the reaction Al(C2H5)3* → Al(C2H5)2* + C2H5* on Al/Ni-terminated NiAl(110) precovered with 0.6 iPr-amd per nm², 1.64 nm² cell, iPr-amd: N,N'-diisopropylacetamidinate by harmonic transition-state theory on optB88-vdW//rev-vdW-DF2 (remark: the same calculation in rev-vdW-DF2 missed its lab check on clean surfaces' barriers; may be too fast, as any rise to the separated fragments isn't counted) -> log10 of the forward rate constant in s⁻¹ (200 °C) 8.9, log10 of the forward rate constant in s⁻¹ (300 °C) 9.6, log10 of the forward rate constant in s⁻¹ (400 °C) 10.1, log10 of the reaction probability per collision from the gas (300 °C, if the layer doesn't block it) 0.0
CH₃CH₂I* → CH₂CH₂I* + H* on Mo(110) precovered with 5.3 Br/nm², 1.12 nm² cell by harmonic transition-state theory on r2SCAN+rVV10//rev-vdW-DF2 (remark: the same calculation in rev-vdW-DF2 missed its lab check on clean surfaces' barriers; the layer rearranges into a higher form than its reference, and a lower one may exist; the saddle is mainly another motion than the bond's breaking; further bonds break past the saddle) -> log10 of the forward rate constant in s⁻¹ (200 °C) 8.9, log10 of the forward rate constant in s⁻¹ (300 °C) 9.6, log10 of the forward rate constant in s⁻¹ (400 °C) 10.1
CCCH₂CH₂CHO* + O* → CCCH₂CH₂CO* + OH* on Ir(100) by harmonic transition-state theory on optB88-vdW//rev-vdW-DF2 (remark: the same calculation in rev-vdW-DF2 missed its lab check on barriers) -> log10 of the forward rate constant in s⁻¹ (200 °C, per site at unit coverages) 8.6, log10 of the forward rate constant in s⁻¹ (300 °C, per site at unit coverages) 9.4, log10 of the forward rate constant in s⁻¹ (400 °C, per site at unit coverages) 9.9, log10 of the backward rate constant in s⁻¹ (300 °C, per site at unit coverages) 3.0
the reaction CH3CH2OH* → CH2CH2OH* + H* on Ru(0001) precovered with 1.9 chd per nm², 1.59 nm² cell, chd: 1,3-cyclohexadiene by harmonic transition-state theory on rev-vdW-DF2 (remark: this method missed its lab check on clean surfaces' barriers) -> log10 of the forward rate constant in s⁻¹ (200 °C) 5.4, log10 of the forward rate constant in s⁻¹ (300 °C) 6.5, log10 of the forward rate constant in s⁻¹ (400 °C) 7.4, log10 of the backward rate constant in s⁻¹ (300 °C, per site at unit coverages) 5.0
decomposition of surface Al(acac)(CH₃) to Al(acac)* and adsorbed CH₃ on Rh(100), acac: acetylacetonate by harmonic transition-state theory on rev-vdW-DF2 (remark: this method missed its lab check on barriers) -> log10 of the forward rate constant in s⁻¹ (200 °C) 5.1, log10 of the forward rate constant in s⁻¹ (300 °C) 6.3, log10 of the forward rate constant in s⁻¹ (400 °C) 7.2, log10 of the backward rate constant in s⁻¹ (300 °C, per site at unit coverages) 8.6
the reaction HF* → F* + H* on Co/Si-terminated CoSi2(110) by harmonic transition-state theory on rev-vdW-DF2 (remark: this method missed its lab check on barriers) -> log10 of the forward rate constant in s⁻¹ (200 °C) 8.8, log10 of the forward rate constant in s⁻¹ (300 °C) 9.2, log10 of the forward rate constant in s⁻¹ (400 °C) 9.5, log10 of the backward rate constant in s⁻¹ (300 °C, per site at unit coverages) -0.3, log10 of the reaction probability per collision from the gas (300 °C) -2.8
RuCl₄* scission to RuCl₃* + Cl* on Al-terminated RuAl (100) precovered by 5.6 Cl nm⁻², 1.07 nm² cell by harmonic transition-state theory on r2SCAN+rVV10//rev-vdW-DF2 (remark: the same calculation in rev-vdW-DF2 missed its lab check on clean surfaces' barriers; the barrier may be too high, as the path starts above the reactants' lowest state; the layer rearranges into a higher form than its reference, and a lower one may exist; the search may have missed a lower arrangement of the layer; may be too fast, as any rise to the separated fragments isn't counted; may be bound too weakly, as this method favours another spin) -> log10 of the forward rate constant in s⁻¹ (200 °C) 2.8, log10 of the forward rate constant in s⁻¹ (300 °C) 4.7, log10 of the forward rate constant in s⁻¹ (400 °C) 6.0, log10 of the reaction probability per collision from the gas (300 °C, if the layer doesn't block it) 0.0
H transfer from adsorbed H₂O₂ to adsorbed acac, giving Hacac* + OOH*, on Pt(111), Hacac: acetylacetone (enol), acac: acetylacetonate by harmonic transition-state theory on rev-vdW-DF2 (remark: this method missed its lab check on barriers; a lower minimum lies just before the saddle) -> log10 of the forward rate constant in s⁻¹ (200 °C, per site at unit coverages) 13.0, log10 of the forward rate constant in s⁻¹ (300 °C, per site at unit coverages) 12.9, log10 of the forward rate constant in s⁻¹ (400 °C, per site at unit coverages) 12.7
the reaction AlI2* + CuI* → AlI3* + Cu* on Al/Cu-terminated θ-CuAl2(101) by harmonic transition-state theory on RPBE//rev-vdW-DF2 (remark: a lower path, on which other bonds change too, may exist; only an estimate, as no saddle converged) -> log10 of the forward rate constant in s⁻¹ (200 °C, per site at unit coverages) 8.3, log10 of the forward rate constant in s⁻¹ (300 °C, per site at unit coverages) 9.0, log10 of the forward rate constant in s⁻¹ (400 °C, per site at unit coverages) 9.5, log10 of the backward rate constant in s⁻¹ (300 °C, per site at unit coverages) 9.3
elementary reaction SiH₃Cl* → SiH₂Cl* + H* on the Si-terminated (111) surface of C54-phase TiSi₂ at a preadsorbed I coverage of 5.9 nm⁻², 1.36 nm² cell by harmonic transition-state theory on optB88-vdW//rev-vdW-DF2 (remark: the same calculation in rev-vdW-DF2 missed its lab check on clean surfaces' barriers; the layer has a lower arrangement that the search missed; the saddle has no imaginary mode on a rigid slab; the surface itself rearranges; the layer rearranges into a higher form than its reference, and a lower one may exist) -> log10 of the forward rate constant in s⁻¹ (200 °C) 4.0, log10 of the forward rate constant in s⁻¹ (300 °C) 5.1, log10 of the forward rate constant in s⁻¹ (400 °C) 5.9
reaction Ta(N(CH3)2)5* → Ta(N(CH3)2)4* + N(CH3)2* on N-terminated ε-TaN(10-11) by harmonic transition-state theory on RPBE//rev-vdW-DF2 (remark: the reactant is unbound in this method, so this means little) -> log10 of the forward rate constant in s⁻¹ (200 °C) 13.0, log10 of the forward rate constant in s⁻¹ (300 °C) 13.1, log10 of the forward rate constant in s⁻¹ (400 °C) 13.1
the reaction ZrCp2Cl2* + AlI2* → ZrCp2Cl* + AlClI2* on Al-terminated D023-ZrAl3(110) by harmonic transition-state theory on RPBE//rev-vdW-DF2 (remark: a lower minimum lies just before the saddle) -> log10 of the forward rate constant in s⁻¹ (200 °C, per site at unit coverages) 6.6, log10 of the forward rate constant in s⁻¹ (300 °C, per site at unit coverages) 7.6, log10 of the forward rate constant in s⁻¹ (400 °C, per site at unit coverages) 8.2
reaction AlCl* → Al* + Cl* on Al/Rh-terminated RhAl(110) precovered with 4.9 AlCl per nm², 1.01 nm² cell by harmonic transition-state theory on RPBE//rev-vdW-DF2 (remark: the barrier may be too high, as the path starts above the reactants' lowest state) -> log10 of the forward rate constant in s⁻¹ (200 °C) -7.4, log10 of the forward rate constant in s⁻¹ (300 °C) -4.0, log10 of the forward rate constant in s⁻¹ (400 °C) -1.6